Simulation summary

Task: estimate the transition-state theory on rev-vdW-DF2//r2SCAN+rVV10 result for the reaction O-H* + Ru(acac)3 → O-Ru(acac)2* + Hacac (Ru(acac)3 = tris(acetylacetonato)ruthenium) at a full inhibitor layer of (dimethylamino)trimethylsilane (bound by SiMe3(NMe2) + H* → SiC3H9* + C2H7N; 0.7 per nm²) on methylated amorphous SiO2 (a model of SiOCH), with 2.8 Si-CH3 and 1.4 OH per nm² (1.45 nm² cell, gas at 10 Pa) (remark: not checked against measurements; one patch of a glass that a learned potential made; the separated products may be too high; the slab may have a lower form; with estimated vibrations).
Answer: Arrhenius activation energy of desorption of the gaseous product (250 °C) 0.60 eV and log10 of the rate constant of desorption of the gaseous product in s⁻¹ (250 °C) 12.2

Task: estimate the transition-state theory on r2SCAN+rVV10 result for the reaction O-H* + Ru(EtCp)2 → O-Ru(EtCp)* + EtCpH (Ru(EtCp)2 = bis(ethylcyclopentadienyl)ruthenium) on β-Si3N4(0001) with 6.0 OH and 6.0 NH per nm² (1.50 nm² cell, gas at 10 Pa) (remark: not checked against measurements; the slab has a lower form).
Answer: Arrhenius activation energy of desorption of the gaseous product (250 °C) 1.29 eV, log10 of the prefactor of desorption of the gaseous product in s⁻¹ (250 °C) 19.7 and log10 of the rate constant of desorption of the gaseous product in s⁻¹ (250 °C) 7.2

Q: What does transition-state theory on rev-vdW-DF2//r2SCAN+rVV10 give for the reaction O-H* + Hf(MeCp)2Me(OMe) → O-Hf(MeCp)2Me* + MeOH (Hf(MeCp)2Me(OMe) = methoxo(methyl)bis(methylcyclopentadienyl)hafnium) at a full inhibitor layer of bis(dimethylamino)dimethylsilane (bound by SiMe2(NMe2)2 + H* → SiC4H12N* + C2H7N; 1.7 per nm²) on amorphous HfO₂ surface with an OH density of 6.7 nm⁻² (1.19 nm² periodic slab, gas held at 10 Pa) (remark: not checked against measurements; a product has no bond to the surface, and might desorb; a surface atom is drawn up, over an unknown barrier; one patch of a glass that a learned potential made; with estimated vibrations)?
A: The Arrhenius activation energy of desorption of the gaseous product (250 °C) is 0.77 eV and the log10 of the rate constant of desorption of the gaseous product in s⁻¹ (250 °C) is 8.3.